Relaxed structures from a DFT study of antisite disorder in Sc2Al (P63/mmc); long-range order parameter 0.01, where 1 is ordered and 0 random

They can include metastable forms, forms that only their symmetry keeps from distorting, and reference structures, such as a clean host or a free molecule. Many lattices were held, and may come from another functional. Learned potentials proposed many of the starting structures, and made any amorphous part.

A periodic cell (68 Al and 136 Sc atoms), relaxed in PBEsol with the lattice free:
204
Lattice="9.6291 0.1417 -11.8236 7.7408 12.8303 6.1781 10.0552 -8.3535 12.2599" pbc="T T T"
Sc 9.547 -0.113 -9.01
Al 12.332 4.664 -8.339
Sc 10.073 3.022 -7.253
Sc 12.634 -0.561 -7.052
Al 13.276 2.306 -6.688
Sc 14.753 5.661 -6.72
Sc 9.846 0.294 -5.746
Al 12.141 4.384 -5.465
Sc 14.578 8.761 -5.537
Al 14.913 0.445 -5.316
Al 5.085 -0.267 -5.209
Sc 12.191 -1.259 -4.27
Sc 7.326 1.374 -4.308
Sc 9.793 3.359 -4.202
Sc 14.78 3.623 -4.172
Al 7.178 -1.442 -4.061
Sc 12.377 1.69 -4.079
Al 13.489 6.348 -4.138
Al 16.061 6.586 -4.096
Sc 9.676 -2.526 -4.045
Sc 17.335 9.396 -3.933
Al 10.571 6.438 -3.755
Sc 14.911 -1.976 -3.575
Sc 14.293 11.295 -3.584
Sc 12.331 8.697 -3.25
Al 4.986 2.323 -3.093
Sc 7.443 4.522 -2.965
Sc 12.329 -4.07 -2.815
Sc 17.428 -3.852 -2.673
Sc 9.754 0.25 -2.597
Al 14.908 0.748 -2.552
Al 17.221 4.457 -2.644
Al 14.958 8.679 -2.555
Sc 4.971 -0.431 -2.411
Sc 12.173 4.507 -2.408
Al 17.283 7.429 -1.785
Al 19.779 5.893 -1.638
Sc 17.455 -0.829 -1.546
Sc 14.843 5.973 -1.453
Sc 12.844 -1.295 -1.366
Sc 14.727 -5.558 -1.322
Sc 7.008 1.585 -1.095
Sc 9.492 6.281 -1.108
Sc 7.428 -1.492 -0.951
Sc 12.206 1.504 -1.001
Sc 9.817 3.125 -1.022
Sc 14.61 3.142 -1.035
Sc 17.834 10.344 -0.982
Sc 10.107 -2.444 -0.873
Al 3.493 1.676 -0.833
Sc 17.317 2.079 -0.846
Al 12.835 10.319 -0.785
Al 15.066 12.001 -0.753
Sc 15.384 -2.876 -0.601
Sc 19.6 -2.957 -0.52
Sc 19.998 3.188 -0.535
Sc 12.392 7.423 -0.349
Sc 1.813 -0.474 -0.091
Sc 17.413 5.119 0.082
Sc 12.534 -4.135 0.325
Sc 15.277 8.787 0.259
Al 20.756 9.371 0.254
Sc 17.477 -4.901 0.358
Sc 15.003 0.198 0.355
Sc 7.544 4.257 0.439
Al 12.378 4.368 0.412
Sc 9.634 0.453 0.499
Sc 19.818 -0.058 0.647
Sc 18.367 7.87 0.728
Al 9.955 8.593 0.747
Sc 5.046 -0.366 0.762
Al 5.175 2.553 0.882
Al 17.387 -1.785 1.227
Sc 7.523 7.208 1.201
Sc 20.374 5.844 1.295
Al 15.04 -5.139 1.546
Sc 11.81 -1.361 1.563
Sc 4.998 5.483 1.61
Sc 15.713 3.189 1.762
Sc 10.381 5.912 1.762
Sc 14.392 6.048 1.813
Al 17.447 0.875 1.919
Sc 21.75 1.957 1.902
Al 9.987 3.08 1.899
Sc 22.722 7.941 1.861
Sc 12.622 1.841 2.022
Sc 19.627 -5.665 2.133
Sc 9.893 -4.216 2.111
Sc 12.513 9.574 2.113
Sc 14.732 -2.31 2.381
Sc 7.772 -1.537 2.35
Sc 22.345 -1.035 2.421
Sc 2.832 1.444 2.396
Sc 7.497 1.712 2.352
Sc 18.919 3.33 2.62
Al 17.336 6.037 2.71
Sc 19.785 -2.481 2.81
Al 14.86 0.61 3.114
Sc 22.572 4.87 3.061
Sc 17.218 -3.902 3.277
Al 10.211 0.372 3.346
Al 5.161 3.312 3.282
Sc 5.813 8.28 3.307
Sc 16.849 -6.837 3.393
Al 12.397 -3.603 3.414
Sc 12.183 4.501 3.529
Sc 7.775 5.006 3.486
Sc 9.48 8.053 3.522
Sc 15.296 8.693 3.512
Al 5.411 0.211 3.612
Al 10.208 10.76 3.726
Sc 25.159 6.027 4.032
Al 14.542 -5.13 4.113
Sc 16.994 -1.082 4.144
Sc 19.818 0.496 4.17
Al 22.937 1.063 4.232
Sc 12.614 -0.932 4.444
Al 16.984 1.892 4.387
Al 14.569 3.147 4.357
Sc 12.538 7.338 4.43
Al 21.122 3.105 4.565
Sc 19.893 5.716 4.743
Sc 9.854 -2.377 4.777
Sc 9.637 2.856 4.806
Al 17.23 4.451 4.805
Sc 11.242 -5.763 4.868
Al 7.902 0.19 4.898
Al 12.306 1.891 4.896
Sc 24.457 3.222 5.033
Al 15.014 5.938 4.961
Sc 7.554 10.331 5.011
Sc 17.584 7.537 5.137
Sc 5.916 -2.265 5.164
Al 6.643 2.568 5.204
Al 14.742 -2.724 5.333
Al 12.72 9.998 5.313
Al 10.221 5.795 5.379
Al 7.562 7.371 5.522
Sc 22.046 -1.233 5.765
Sc 14.785 0.437 5.891
Sc 19.115 -2.3 6.036
Sc 8.113 -4.379 6.052
Sc 16.869 -4.589 6.156
Al 12.251 -3.522 6.302
Sc 12.899 4.452 6.339
Sc 10.242 8.983 6.275
Sc 10.425 0.235 6.403
Al 7.815 4.514 6.429
Sc 19.077 3.148 6.538
Al 17.589 0.531 6.551
Al 22.211 1.874 6.597
Sc 14.802 8.379 6.649
Sc 13.77 -6.059 6.679
Sc 22.617 4.876 6.706
Al 25.861 4.95 6.937
Sc 15.716 3.112 7.108
Al 16.464 -1.718 7.243
Sc 7.91 -1.435 7.262
Al 20.081 0.388 7.268
Sc 17.316 5.666 7.416
Sc 7.764 1.597 7.748
Sc 12.996 -1.118 7.79
Sc 12.762 1.788 7.778
Al 9.102 6.576 7.774
Sc 11.888 6.811 7.763
Sc 10.189 -5.738 7.925
Sc 10.182 3.671 7.889
Sc 14.665 -3.436 8.219
Sc 10.414 -2.43 8.208
Al 14.599 5.921 8.327
Sc 20.341 6.282 8.316
Al 10.005 11.019 8.444
Al 21.16 3.194 8.534
Sc 12.602 9.807 8.504
Al 17.744 1.977 8.784
Sc 15.313 0.473 8.936
Sc 12.439 -7.612 8.969
Al 18.173 -0.701 9.082
Sc 12.43 -4.502 9.519
Sc 10.494 0.478 9.456
Sc 12.592 4.23 9.462
Al 10.226 8.452 9.55
Al 15.045 8.619 9.508
Sc 18.796 4.224 9.812
Al 16.432 6.326 10.232
Sc 15.48 3.582 10.281
Sc 20.112 1.323 10.362
Sc 21.956 4.681 10.623
Sc 12.912 7.037 10.744
Sc 16.048 -1.704 10.774
Sc 13.153 1.423 10.921
Sc 10.493 -6.337 11.027
Sc 12.824 -1.688 10.963
Al 14.909 -4.191 11.108
Sc 17.302 1.321 11.524
Al 13.005 4.042 12.15
Sc 17.668 4.412 12.493
Al 14.845 0.01 12.72
Sc 12.469 -4.263 12.816
Sc 15.075 5.724 12.786
Sc 20.305 3.084 12.961
Sc 15.277 2.727 13.784
Al 17.998 1.707 14.321
Al 17.622 4.121 15.363

A periodic cell (68 Al and 136 Sc atoms), relaxed in PBEsol with the lattice free:
204
Lattice="-7.29 4.3894 12.0235 -7.4349 12.6601 -5.9222 -12.3729 -12.816 -6.2656" pbc="T T T"
Sc -19.726 -0.017 -11.771
Sc -17.501 1.325 -9.94
Sc -17.313 -4.442 -9.234
Sc -20.062 -0.123 -8.478
Sc -17.153 -1.458 -8.269
Al -14.859 5.3 -8.082
Sc -14.799 2.215 -7.858
Sc -14.814 -5.694 -7.839
Sc -12.624 6.867 -7.267
Al -22.166 1.445 -7.243
Al -17.679 1.219 -7.134
Al -14.523 -3.029 -6.92
Sc -12.727 4.025 -6.28
Sc -17.191 3.943 -6.229
Sc -9.98 8.036 -6.216
Al -12.383 -4.721 -6.083
Sc -15.385 -0.367 -6.053
Al -14.905 -8.137 -5.991
Sc -17.219 -3.805 -6.039
Al -18.927 -0.808 -5.829
Al -12.892 1.082 -5.712
Sc -9.982 -3.134 -5.409
Sc -19.785 2.086 -5.371
Al -12.677 -9.819 -5.301
Sc -14.796 5.846 -5.252
Sc -7.422 7.085 -4.964
Sc -14.861 -5.514 -4.834
Sc -12.605 -1.563 -4.801
Sc -10.422 2.543 -4.788
Sc -10.172 5.473 -4.768
Sc -9.924 11.09 -4.817
Al -12.558 -7.301 -4.563
Sc -19.808 5.001 -4.638
Al -15.1 -2.731 -4.362
Al -17.317 1.077 -4.415
Sc -14.902 2.637 -4.353
Al -12.426 7.282 -4.382
Al -7.845 -1.639 -4.267
Sc -17.503 6.848 -4.302
Sc -19.919 -3.144 -4.17
Sc -22.369 1.684 -4.238
Sc -10.215 -5.835 -4.111
Al -17.359 -1.586 -3.904
Sc -7.297 10.053 -3.779
Al -12.371 9.834 -3.359
Al -17.584 3.718 -3.341
Sc -12.761 -4.16 -3.174
Sc -10.058 -0.161 -3.173
Sc -7.498 4.1 -3.22
Sc -9.911 8.24 -3.157
Sc -14.945 8.479 -3.204
Al -9.579 -8.524 -3.133
Al -14.74 -8.013 -3.116
Sc -7.419 -4.364 -3.061
Al -22.1 4.336 -3.105
Sc -19.791 -0.256 -3.034
Sc -12.519 4.365 -3.036
Sc -17.024 -4.217 -2.93
Sc -14.995 -0.224 -2.94
Al -12.572 1.346 -2.864
Sc -12.333 -9.685 -2.45
Sc -15.33 5.378 -2.486
Al -19.935 2.787 -2.346
Sc -10.091 -3.295 -2.198
Sc -24.442 2.906 -2.224
Sc -4.821 2.673 -1.975
Al -7.412 7.126 -2.043
Al -9.815 10.805 -1.906
Sc -12.279 -6.879 -1.739
Al -14.751 -2.853 -1.698
Sc -9.813 5.575 -1.7
Sc -20.037 5.928 -1.749
Sc -7.466 1.344 -1.568
Sc -10.158 2.608 -1.607
Sc -7.706 -1.581 -1.478
Sc -17.543 1.213 -1.531
Sc -14.621 11.264 -1.497
Al -14.868 -5.578 -1.419
Al -19.506 -3.007 -1.377
Sc -12.609 7.219 -1.437
Sc -17.188 7.298 -1.276
Al -17.255 -7.125 -1.243
Al -9.555 -5.88 -1.22
Sc -12.292 -1.349 -1.164
Sc -14.783 2.785 -1.188
Sc -4.963 5.646 -1.217
Al -17.135 -1.69 -1.097
Sc -22.024 1.085 -1.116
Sc -2.062 2.006 -0.988
Al -7.445 9.783 -0.895
Sc -23.661 5.561 -0.831
Al -12.026 10.058 -0.624
Sc -5.045 -2.882 -0.448
Al -21.614 3.808 -0.428
Sc -17.623 4.287 -0.443
Sc -14.822 -8.374 -0.236
Sc -12.377 -4.393 -0.151
Al -7.701 -4.107 -0.183
Al -14.945 8.7 -0.173
Al -19.612 -0.432 -0.111
Al -9.694 0.058 -0.009
Sc -4.8 0.279 -0.02
Sc -7.257 4.105 0.008
Sc -9.829 8.226 0.024
Sc -19.652 8.724 -0.02
Sc -17.482 -4.543 0.102
Sc -14.95 0.004 0.065
Sc -12.203 13.029 0.064
Sc -12.318 1.434 0.202
Sc -12.16 4.396 0.165
Sc -14.882 5.79 0.498
Sc -24.219 2.622 0.78
Al -4.488 2.958 0.843
Sc -19.659 2.374 0.937
Sc -7.15 7.082 0.858
Sc -9.562 11.607 0.893
Sc -9.893 -2.683 1.007
Sc -14.85 -2.71 1.069
Sc -22.136 -1.194 1.104
Al -16.811 1.884 1.138
Al -9.581 5.483 1.083
Al -22.308 7.113 1.287
Sc -16.693 10.412 1.297
Sc -7.153 -1.239 1.381
Sc -19.859 5.625 1.405
Sc -19.713 -2.836 1.546
Sc -9.834 2.663 1.532
Al -12.214 6.971 1.505
Sc -13.764 10.909 1.499
Sc -14.612 -5.635 1.741
Sc -17.292 -0.983 1.706
Sc -17.371 7.404 1.742
Sc -6.968 1.699 1.848
Al -14.396 3.007 1.766
Sc -17.222 -7.031 1.985
Al -2.295 1.525 2.006
Sc -4.915 5.566 2.009
Sc -14.919 13.749 2.018
Sc -12.16 -0.867 2.062
Al -19.813 -5.523 2.155
Al -22.26 4.271 2.236
Al -11.358 9.519 2.196
Al -22.088 1.473 2.366
Sc -16.969 4.419 2.646
Sc -14.644 8.326 2.739
Al -9.429 0.083 2.836
Al -20.072 8.395 2.771
Sc -12.455 -3.823 2.861
Al -11.215 4.763 3.01
Sc -17.079 -3.913 3.15
Sc -4.517 -0.052 3.083
Sc -19.734 0.019 3.051
Sc -15.049 0.433 3.129
Sc -9.512 7.457 3.106
Sc -12.094 12.803 3.211
Sc -7.761 4.563 3.283
Sc -14.006 5.346 3.466
Sc -12.299 1.885 3.577
Al -17.598 1.804 3.759
Sc -4.705 2.993 3.803
Al -14.761 -2.243 3.918
Sc -20.074 3.434 3.961
Al -15.227 11.415 3.953
Sc -10.059 -2.417 4.137
Al -18.915 6.308 4.071
Al -6.92 7.215 4.131
Sc -17.459 9.421 4.107
Sc -9.693 10.795 4.239
Sc -12.111 7.426 4.328
Al -9.866 2.933 4.387
Al -18.769 -6.068 4.476
Al -16.339 6.673 4.532
Al -14.698 -4.742 4.638
Sc -19.739 -3.134 4.583
Sc -12.63 10.326 4.698
Al -17.255 -1.317 4.827
Al -12.617 -0.989 4.889
Sc -7.393 1.746 4.899
Sc -14.947 2.868 4.883
Sc -14.709 14.146 5.124
Al -10.123 5.585 5.38
Sc -10.029 0.26 5.73
Al -12.424 4.2 5.651
Sc -17.512 4.258 5.709
Sc -14.756 8.63 5.812
Al -14.866 0.03 5.987
Sc -17.371 -4.266 6.17
Sc -9.357 8.237 6.168
Al -12.193 12.733 6.158
Sc -7.458 5.281 6.33
Sc -14.851 -2.635 6.881
Sc -12.599 1.508 6.911
Sc -5.357 3.132 6.917
Sc -14.923 5.571 6.986
Sc -9.732 3.13 7.099
Sc -12.176 6.793 7.134
Sc -12.149 9.797 7.627
Sc -12.178 -1.543 7.685
Al -9.741 5.786 8.25
Sc -12.587 4.068 8.756
Sc -10.35 0.506 8.977
Al -9.804 8.75 9.061
Sc -7.33 4.281 9.212
Sc -9.921 3.358 10.171

A periodic cell (68 Al and 136 Sc atoms), relaxed in PBEsol with the lattice free:
204
Lattice="-9.6828 0.0607 11.898 -7.586 13.027 -6.1425 -14.6697 -8.3764 -6.1052" pbc="T T T"
Al -21.172 2.601 -10.782
Sc -19.809 5.378 -10.067
Al -22.616 4.5 -9.401
Sc -20.158 0.438 -9.052
Al -17.299 4.4 -9.061
Sc -15.135 6.2 -8.605
Sc -17.186 1.466 -8.083
Sc -19.899 3.28 -7.904
Sc -14.712 3.229 -7.728
Sc -17.883 6.826 -7.563
Sc -12.429 6.726 -7.445
Al -17.182 -1.295 -7.337
Sc -14.446 9.005 -6.683
Al -21.552 1.405 -6.366
Sc -22.465 4.033 -6.412
Sc -14.802 0.119 -6.257
Al -12.327 3.994 -6.193
Sc -26.827 4.719 -6.202
Sc -16.91 -4.146 -6.088
Sc -19.245 0.066 -6.107
Sc -17.25 4.092 -6.099
Al -12.54 10.998 -5.727
Sc -20.078 6.026 -5.483
Sc -14.715 6.076 -5.501
Sc -10.018 6.213 -5.368
Sc -23.868 6.251 -5.35
Sc -16.95 8.647 -5.189
Sc -19.522 -2.806 -5.11
Sc -12.336 1.099 -4.877
Al -12.34 7.988 -4.849
Sc -22.082 -1.133 -4.749
Sc -17.023 1.278 -4.678
Sc -19.744 3.005 -4.685
Sc -9.809 10.892 -4.668
Sc -14.352 -5.644 -4.641
Al -8.028 8.365 -4.645
Al -17.013 -1.538 -4.539
Sc -10.005 3.029 -4.486
Sc -24.877 3.318 -4.451
Sc -14.465 -2.735 -4.441
Sc -14.587 3.101 -4.425
Sc -11.756 -1.8 -4.228
Al -17.435 6.127 -4.17
Al -22.162 4.677 -3.576
Sc -22.186 1.724 -3.543
Al -19.438 8.179 -3.528
Sc -12.318 5.193 -3.409
Sc -7.961 5.08 -3.318
Al -17.28 3.572 -3.155
Al -12.109 -4.567 -3.135
Sc -16.825 -4.327 -3.082
Sc -19.357 -0.193 -3.121
Sc -24.921 0.023 -3.124
Sc -27.52 5.179 -3.084
Sc -14.614 8.317 -3.085
Al -12.51 10.24 -3.082
Sc -14.635 0.016 -3.005
Sc -9.776 0.121 -3.027
Sc -10.506 8.171 -2.646
Al -8.031 10.202 -2.54
Sc -19.563 5.269 -2.443
Sc -15.209 5.467 -2.4
Sc -9.576 -3.137 -2.248
Al -19.092 -2.862 -2.097
Sc -12.204 2.086 -2.083
Sc -27.132 2.236 -2.122
Sc -7.593 2.203 -2.101
Sc -5.003 5.945 -2.135
Sc -24.671 5.702 -2.042
Al -17.133 -7.042 -1.937
Al -16.725 -1.617 -1.774
Al -24.377 2.68 -1.804
Sc -21.803 7.167 -1.843
Sc -14.306 -6.147 -1.68
Sc -21.683 -1.729 -1.662
Sc -10.342 11.507 -1.723
Sc -19.687 -5.585 -1.557
Al -17.119 1.011 -1.614
Sc -7.737 7.387 -1.604
Sc -29.677 3.493 -1.541
Sc -10.041 4.194 -1.528
Sc -17.456 7.33 -1.471
Sc -19.576 2.46 -1.447
Sc -14.281 -3.007 -1.338
Sc -12.065 -0.932 -1.297
Sc -4.851 3.153 -1.29
Sc -15.034 2.833 -1.141
Al -12.88 6.966 -1.096
Sc -7.288 -0.821 -1.003
Al -19.656 8.94 -0.805
Sc -22.444 0.901 -0.707
Sc -22.204 4.074 -0.688
Al -17.384 4.458 -0.69
Al -11.856 -4.084 -0.347
Sc -24.683 -2.212 -0.339
Sc -9.853 1.129 -0.309
Al -7.434 4.663 -0.274
Al -27.379 4.779 -0.314
Al -4.908 0.626 -0.202
Al -22.435 -4.113 -0.114
Sc -17.149 -3.979 -0.109
Sc -15.036 8.668 -0.099
Sc -19.127 -0.446 0.013
Sc -25.515 0.733 0.003
Sc -12.288 9.745 0.006
Sc -14.923 0.122 0.117
Sc -12.554 4.341 0.137
Al -9.411 9.281 0.1
Sc -10.307 6.558 0.315
Sc -17.482 10.408 0.253
Al -20.025 -3.211 0.385
Al -9.721 -1.664 0.359
Al -23.51 6.357 0.628
Sc -15.329 5.776 0.71
Sc -25.038 3.84 0.785
Sc -19.628 5.102 0.821
Al -14.191 -4.697 1.128
Sc -17.65 2.212 1.058
Sc -27.957 2.35 1.145
Sc -2.397 1.199 1.216
Sc -7.336 1.628 1.192
Sc -26.837 7.317 1.156
Sc -12.242 1.465 1.342
Al -20.636 2.198 1.307
Al -9.779 3.558 1.339
Al -15.413 -2.314 1.403
Sc -21.862 -1.067 1.435
Sc -14.558 11.61 1.477
Sc -18.981 -5.598 1.612
Sc -12.393 -1.994 1.601
Al -27.48 -0.804 1.622
Sc -21.129 7.815 1.569
Al -23.32 1.898 1.731
Al -4.623 2.818 1.653
Al -12.871 7.193 1.655
Al -7.375 -1.91 1.78
Sc -17.787 7.677 1.752
Al -16.988 -0.339 2.093
Sc -24.083 8.857 2.124
Al -23.783 -3.116 2.223
Al -19.514 10.146 2.244
Sc -14.735 2.929 2.278
Sc -22.179 4.458 2.503
Al -16.44 -4.635 2.638
Al -17.325 4.688 2.624
Sc -24.659 -0.451 2.657
Sc -9.755 -0.048 2.732
Sc -5.021 0.078 2.714
Sc -6.97 4.255 2.683
Al -22.674 -7.097 2.836
Sc -21.42 -4.457 2.794
Sc -18.647 -2.609 2.834
Al -19.467 0.307 2.911
Sc -14.987 8.888 2.864
Al -9.369 5.671 2.978
Sc -12.008 4.7 3.154
Sc -14.374 -0.215 3.263
Sc -9.76 -2.911 3.444
Al -19.515 6.128 3.547
Al -14.21 -3.118 3.623
Sc -14.866 5.828 3.771
Sc -21.927 1.42 4.045
Sc -19.673 3.237 4.003
Sc -9.377 2.873 4.108
Sc -16.928 1.635 4.159
Sc -24.048 -5.15 4.279
Al -19.228 -5.178 4.447
Sc -21.797 -1.598 4.486
Al -11.966 -1.344 4.496
Al -12.61 7.428 4.516
Sc -17.513 10.108 4.519
Sc -7.191 -1.394 4.603
Sc -12.346 1.729 4.642
Al -24.534 -2.478 4.677
Al -16.729 -1.312 4.711
Al -17.246 7.239 4.691
Sc -20.127 8.858 4.885
Al -14.772 3.191 5.243
Al -21.714 -6.553 5.259
Sc -16.626 -4.203 5.375
Sc -17.301 4.422 5.583
Al -9.825 0.149 5.668
Sc -14.874 8.841 5.742
Sc -19.327 0.376 5.78
Al -21.714 -4.053 5.965
Sc -19.089 -2.703 6.038
Al -14.873 0.524 6.017
Sc -12.874 5.01 6.149
Sc -7.274 1.427 6.169
Sc -14.274 -2.437 6.333
Sc -15.554 6.456 6.918
Al -17.045 1.868 6.997
Sc -10.132 2.689 7.24
Sc -12.407 -0.282 7.252
Al -13.101 2.426 7.36
Sc -16.876 -1.034 7.604
Al -15.287 3.808 7.877
Sc -9.903 -0.595 8.585
Al -14.773 0.693 8.885
Sc -11.904 4.764 8.93
Sc -14.603 -2.302 9.393
Sc -11.892 1.698 9.857
Sc -12.498 -0.969 10.594
Sc -9.726 0.179 11.688
